Simulation summary

At the MACE-MPA-0 (machine-learned potential) level, Ga2PAs (space group Pmc21) shows an elastic Debye temperature of 346.8 K.